First-principles data

| Compound | Symmetry | Theory | Lattice parameter along the a axis [Å] | Cell length c [Å] | Theoretical density [g cm⁻³] | Mean nearest-neighbour distance [Å] |
|---|---|---|---|---|---|---|
| ordered GeS₀.₅Se₀.₅ | P4/mmm, #123 | GGA-PBEsol | 3.861 | 5.455 | 5.235 | 2.727 |